Computed values

DFT-r2SCAN run on ZnPt3Y2Si4 (P-4m2) finished: lightness (L*) = 70, CIELAB red-green coordinate a* = 3, b* value = -2, CIELAB chroma = 3